{"formula": "Hf2TiNi2Pd2As4", "sg": "Pm", "case": "electrons", "xc": "HSE06+SOC", "highest power factor normalised by the relaxation time at 300 K [×10¹⁰ W/(m K² s)]": 3.5, "highest power factor normalised by the relaxation time at 600 K [×10¹⁰ W/(m K² s)]": 9.4, "highest power factor normalised by the relaxation time at 900 K [×10¹⁰ W/(m K² s)]": 11}
{"formula": "SnH5C2PO3", "sg": "Cc", "case": "CB electrons", "xc": "r2SCAN+SOC", "highest power factor normalised by the relaxation time at 300 K [×10¹⁰ W/(m K² s)]": 6.3, "highest power factor normalised by the relaxation time at 600 K [×10¹⁰ W/(m K² s)]": 12, "highest power factor normalised by the relaxation time at 900 K [×10¹⁰ W/(m K² s)]": 15}
{"formula": "2H-WSe2", "case": "holes", "xc": "HSE06+SOC", "highest power factor normalised by the relaxation time at 300 K [×10¹⁰ W/(m K² s)]": 11, "highest power factor normalised by the relaxation time at 600 K [×10¹⁰ W/(m K² s)]": 25, "highest power factor normalised by the relaxation time at 900 K [×10¹⁰ W/(m K² s)]": 38}
{"formula": "Cu2GaAlTe4", "sg": "I-42m", "case": "holes", "xc": "HSE06+SOC", "peak relaxation-time-normalized power factor at 600 K with S at least 100 μV K⁻¹ in absolute value [×10¹⁰ W/(m K² s)]": 17, "peak relaxation-time-normalized power factor at 900 K with S at least 100 μV K⁻¹ in absolute value [×10¹⁰ W/(m K² s)]": 38}
{"formula": "Sr2ScAlSe5", "sg": "Cmc21", "case": "holes", "xc": "r2SCAN+SOC", "highest power factor normalised by the relaxation time at 300 K [×10¹⁰ W/(m K² s)]": 4.8, "highest power factor normalised by the relaxation time at 600 K [×10¹⁰ W/(m K² s)]": 11, "highest power factor normalised by the relaxation time at 900 K [×10¹⁰ W/(m K² s)]": 17}
{"formula": "InAsS4", "sg": "I-4", "case": "holes", "xc": "r2SCAN+SOC", "highest power factor normalised by the relaxation time at 300 K [×10¹⁰ W/(m K² s)]": 20, "highest power factor normalised by the relaxation time at 600 K [×10¹⁰ W/(m K² s)]": 37, "highest power factor normalised by the relaxation time at 900 K [×10¹⁰ W/(m K² s)]": 43}
{"formula": "Ta2O5", "sg": "C2", "case": "CB electrons", "xc": "r2SCAN+SOC", "highest power factor normalised by the relaxation time at 300 K [×10¹⁰ W/(m K² s)]": 11, "highest power factor normalised by the relaxation time at 600 K [×10¹⁰ W/(m K² s)]": 33, "highest power factor normalised by the relaxation time at 900 K [×10¹⁰ W/(m K² s)]": 52}
{"formula": "BaLaAuSeS2", "sg": "Cmcm", "case": "CB electrons", "xc": "r2SCAN+SOC", "highest power factor normalised by the relaxation time at 300 K [×10¹⁰ W/(m K² s)]": 7.9, "highest power factor normalised by the relaxation time at 600 K [×10¹⁰ W/(m K² s)]": 21, "highest power factor normalised by the relaxation time at 900 K [×10¹⁰ W/(m K² s)]": 32}
{"formula": "PrAuSn", "sg": "P63mc", "case": "electrons", "xc": "r2SCAN+SOC", "remark": "The undoped crystal's own electrons and holes change the coefficient by 10 μV/K or more up to 10²¹ per cm³ at 300 K, up to 10²¹ at 600 K and up to 10²¹ at 900 K, and the second set's often at heavier doping and lower temperature too. Those values hang on the overlap, and on giving electrons and holes the same relaxation time. r2SCAN can close a real gap. In the DFT code and without spin-orbit coupling, HSE06 gives these bands no gap", "highest power factor normalised by the relaxation time at 300 K [×10¹⁰ W/(m K² s)]": 11, "highest power factor normalised by the relaxation time at 600 K [×10¹⁰ W/(m K² s)]": 20, "highest power factor normalised by the relaxation time at 900 K [×10¹⁰ W/(m K² s)]": 22}
{"formula": "ordered CaSe0.2S0.8", "sg": "C2/m", "case": "holes", "xc": "r2SCAN+SOC", "peak relaxation-time-normalized power factor at 300 K with S at least 100 μV K⁻¹ in absolute value [×10¹⁰ W/(m K² s)]": 5.7}
{"formula": "YCuSeS", "sg": "P3m1", "case": "holes", "xc": "r2SCAN+SOC", "peak relaxation-time-normalized power factor at 300 K with S at least 100 μV K⁻¹ in absolute value [×10¹⁰ W/(m K² s)]": 7.5}
{"formula": "Ga2Si2O7", "sg": "P21/c", "case": "holes", "xc": "r2SCAN+SOC", "remark": "The holes are so heavy that they may hop rather than move in bands, which the calculation assumes", "highest power factor normalised by the relaxation time at 300 K [×10¹⁰ W/(m K² s)]": 19, "highest power factor normalised by the relaxation time at 600 K [×10¹⁰ W/(m K² s)]": 22, "highest power factor normalised by the relaxation time at 900 K [×10¹⁰ W/(m K² s)]": 22}
{"formula": "InSb2S4Cl", "sg": "C2/m", "case": "holes", "xc": "r2SCAN+SOC", "highest power factor normalised by the relaxation time at 300 K [×10¹⁰ W/(m K² s)]": 8.6, "highest power factor normalised by the relaxation time at 600 K [×10¹⁰ W/(m K² s)]": 22, "highest power factor normalised by the relaxation time at 900 K [×10¹⁰ W/(m K² s)]": 33}
{"formula": "Lu3TlC", "sg": "Pm-3m", "case": "holes", "xc": "r2SCAN+SOC", "remark": "The undoped crystal's own electrons and holes change the coefficient by 10 μV/K or more up to 10²⁰ per cm³ at 300 K, up to 10²⁰ at 600 K and up to 10²¹ at 900 K, and the second set's often at heavier doping and lower temperature too. Those values, of which some even have their sign reversed, hang on the overlap, and on giving electrons and holes the same relaxation time. r2SCAN can close a real gap. HSE06 gives these bands no gap", "highest power factor normalised by the relaxation time at 300 K [×10¹⁰ W/(m K² s)]": 8.8, "highest power factor normalised by the relaxation time at 600 K [×10¹⁰ W/(m K² s)]": 26, "highest power factor normalised by the relaxation time at 900 K [×10¹⁰ W/(m K² s)]": 36}
{"formula": "ZnSiAsP", "sg": "I212121", "case": "holes", "xc": "r2SCAN+SOC", "peak relaxation-time-normalized power factor at 300 K with S at least 100 μV K⁻¹ in absolute value [×10¹⁰ W/(m K² s)]": 11}
{"formula": "BaMgAsF", "sg": "P4/nmm", "case": "holes", "xc": "HSE06+SOC", "highest power factor normalised by the relaxation time at 300 K [×10¹⁰ W/(m K² s)]": 11, "highest power factor normalised by the relaxation time at 600 K [×10¹⁰ W/(m K² s)]": 24, "highest power factor normalised by the relaxation time at 900 K [×10¹⁰ W/(m K² s)]": 37}
{"formula": "black P", "case": "holes", "xc": "r2SCAN+SOC", "remark": "The undoped crystal's own electrons and holes change the coefficient by 10 μV/K or more up to 10¹⁹ per cm³ at 300 K, up to 10¹⁹ at 600 K and up to 10²⁰ at 900 K, and the second set's often at heavier doping and lower temperature too. Those values, of which some even have their sign reversed, hang on the gap, and on giving electrons and holes the same relaxation time. r2SCAN can close a real gap. HSE06 gives these bands a gap of 0.41 eV", "highest power factor normalised by the relaxation time at 300 K [×10¹⁰ W/(m K² s)]": 2.1, "highest power factor normalised by the relaxation time at 600 K [×10¹⁰ W/(m K² s)]": 5.9, "highest power factor normalised by the relaxation time at 900 K [×10¹⁰ W/(m K² s)]": 12}
{"formula": "leiteite ZnAs2O4", "case": "CB electrons", "xc": "r2SCAN+SOC", "highest power factor normalised by the relaxation time at 300 K [×10¹⁰ W/(m K² s)]": 13, "highest power factor normalised by the relaxation time at 600 K [×10¹⁰ W/(m K² s)]": 29, "highest power factor normalised by the relaxation time at 900 K [×10¹⁰ W/(m K² s)]": 48}
{"formula": "AlGeO3", "sg": "P-31m", "case": "holes", "xc": "HSE06+SOC", "highest power factor normalised by the relaxation time at 300 K [×10¹⁰ W/(m K² s)]": 6.5, "highest power factor normalised by the relaxation time at 600 K [×10¹⁰ W/(m K² s)]": 24, "highest power factor normalised by the relaxation time at 900 K [×10¹⁰ W/(m K² s)]": 45}
{"formula": "K2ZnGe2O6", "sg": "C2221", "case": "electrons", "xc": "r2SCAN+SOC", "highest power factor normalised by the relaxation time at 300 K [×10¹⁰ W/(m K² s)]": 2.7, "highest power factor normalised by the relaxation time at 600 K [×10¹⁰ W/(m K² s)]": 7.4, "highest power factor normalised by the relaxation time at 900 K [×10¹⁰ W/(m K² s)]": 14}
{"formula": "ordered Mg0.5Hg0.5Se", "sg": "P3m1", "case": "holes", "xc": "HSE06+SOC", "peak relaxation-time-normalized power factor at 300 K with S at least 100 μV K⁻¹ in absolute value [×10¹⁰ W/(m K² s)]": 5.2}
{"formula": "AgGaTe2", "sg": "I-42d", "case": "CB electrons", "xc": "r2SCAN+SOC", "remark": "The undoped crystal's own electrons and holes change the coefficient by 10 μV/K or more up to 10¹⁸ per cm³ at 900 K, and the second set's often at heavier doping and lower temperature too. Those values hang on the gap, and on giving electrons and holes the same relaxation time. r2SCAN usually makes a gap too narrow. HSE06 gives these bands a gap of 1.05 eV", "peak relaxation-time-normalized power factor at 300 K with S at least 100 μV K⁻¹ in absolute value [×10¹⁰ W/(m K² s)]": 1.0, "peak relaxation-time-normalized power factor at 600 K with S at least 100 μV K⁻¹ in absolute value [×10¹⁰ W/(m K² s)]": 2.8}
{"formula": "Li4Ca3Si2N6", "sg": "C2/m", "case": "electrons", "xc": "HSE06+SOC", "highest power factor normalised by the relaxation time at 300 K [×10¹⁰ W/(m K² s)]": 5.9, "highest power factor normalised by the relaxation time at 600 K [×10¹⁰ W/(m K² s)]": 15, "highest power factor normalised by the relaxation time at 900 K [×10¹⁰ W/(m K² s)]": 26}
{"formula": "HfPtGe", "sg": "Pnma", "case": "holes", "xc": "HSE06+SOC", "highest power factor normalised by the relaxation time at 300 K [×10¹⁰ W/(m K² s)]": 9.1, "highest power factor normalised by the relaxation time at 600 K [×10¹⁰ W/(m K² s)]": 17, "highest power factor normalised by the relaxation time at 900 K [×10¹⁰ W/(m K² s)]": 20}
{"formula": "AuAlTe2", "sg": "Ibam", "case": "holes", "xc": "HSE06+SOC", "peak relaxation-time-normalized power factor at 600 K with S at least 100 μV K⁻¹ in absolute value [×10¹⁰ W/(m K² s)]": 9.7}
{"formula": "Ba(BrO3)2", "sg": "C2/c", "case": "electrons", "xc": "HSE06+SOC", "highest power factor normalised by the relaxation time at 300 K [×10¹⁰ W/(m K² s)]": 15, "highest power factor normalised by the relaxation time at 600 K [×10¹⁰ W/(m K² s)]": 26, "highest power factor normalised by the relaxation time at 900 K [×10¹⁰ W/(m K² s)]": 33}
{"formula": "GeSb4S7", "sg": "P21/m", "case": "holes", "xc": "r2SCAN+SOC", "remark": "The undoped crystal's own electrons and holes change the coefficient by 10 μV/K or more up to 10¹⁸ per cm³ at 900 K, and the second set's often at heavier doping and lower temperature too. Those values hang on the gap, and on giving electrons and holes the same relaxation time. r2SCAN usually makes a gap too narrow. HSE06 gives these bands a gap of 1.58 eV", "highest power factor normalised by the relaxation time at 300 K [×10¹⁰ W/(m K² s)]": 5.3, "highest power factor normalised by the relaxation time at 600 K [×10¹⁰ W/(m K² s)]": 12, "highest power factor normalised by the relaxation time at 900 K [×10¹⁰ W/(m K² s)]": 19}
{"formula": "alpha-Bi2Ti4O11", "case": "holes", "xc": "HSE06+SOC", "highest power factor normalised by the relaxation time at 300 K [×10¹⁰ W/(m K² s)]": 9.5, "highest power factor normalised by the relaxation time at 600 K [×10¹⁰ W/(m K² s)]": 16, "highest power factor normalised by the relaxation time at 900 K [×10¹⁰ W/(m K² s)]": 22}
{"formula": "MoSeS", "sg": "P-3m1", "case": "CB electrons", "xc": "HSE06+SOC", "peak relaxation-time-normalized power factor at 300 K with S at least 100 μV K⁻¹ in absolute value [×10¹⁰ W/(m K² s)]": 27}
{"formula": "TiSnO4", "sg": "Cmmm", "case": "CB electrons", "xc": "HSE06+SOC", "highest power factor normalised by the relaxation time at 300 K [×10¹⁰ W/(m K² s)]": 3.2, "highest power factor normalised by the relaxation time at 600 K [×10¹⁰ W/(m K² s)]": 8.6, "highest power factor normalised by the relaxation time at 900 K [×10¹⁰ W/(m K² s)]": 15}
{"formula": "Dion–Jacobson CsNdTa2O7", "sg": "P4/mmm", "case": "holes", "xc": "HSE06 hybrid DFT", "highest power factor normalised by the relaxation time at 300 K [×10¹⁰ W/(m K² s)]": 12, "highest power factor normalised by the relaxation time at 600 K [×10¹⁰ W/(m K² s)]": 27, "highest power factor normalised by the relaxation time at 900 K [×10¹⁰ W/(m K² s)]": 39}
{"formula": "ordered In0.25Ga0.75Sb", "sg": "P-43m", "case": "holes", "xc": "r2SCAN+SOC", "remark": "The undoped crystal's own electrons and holes change the coefficient by 10 μV/K or more up to 10¹⁹ per cm³ at 300 K, up to 10¹⁹ at 600 K and up to 10¹⁹ at 900 K, and the second set's often at heavier doping and lower temperature too. Those values, of which some even have their sign reversed, hang on the gap, and on giving electrons and holes the same relaxation time. r2SCAN can close a real gap", "highest power factor normalised by the relaxation time at 300 K [×10¹⁰ W/(m K² s)]": 3.8, "highest power factor normalised by the relaxation time at 600 K [×10¹⁰ W/(m K² s)]": 14, "highest power factor normalised by the relaxation time at 900 K [×10¹⁰ W/(m K² s)]": 31}